DFT results

Ga5PAs4 (Imm2) | GFN1-xTB (tight binding) | K0: 59 GPa
monoclinic Li₅YO₄ (C2/m, #12) | DFT (r2SCAN) | average electron effective mass: 0.72 m_0
Cd3Hg2SeTe4 (R3m), -2.4% biaxial strain in the (10-10) plane, other dimensions held | Stillinger-Weber (force field) | softest optical mode frequency at q = 0 (negative if unstable): 26.01 1/cm
AgCu2AsTe4 (I-42m), -1.6% biaxial strain in the (001) plane | r2SCAN+D3(BJ) | volume per atom: 27 Å^3/atom